Computed values

* cubic Ba2BiInO6 in Fm-3m, cubic: r²SCAN formation enthalpy -2.14 eV atom⁻¹